Calculations on Ti on Hf's site in HfO2 (Pca21) (net spin 1 μB at charge -1 and 2 μB at charge -2) with DD-r²SCAN + one-dimensional multiphonon theory with HSE06 coupling (remark: such values missed their lab check badly, and real capture can be far faster) yield an electron capture cross section by direct multiphonon emission at 300 K for the defect in charge state -1 of 1.8e-17 cm².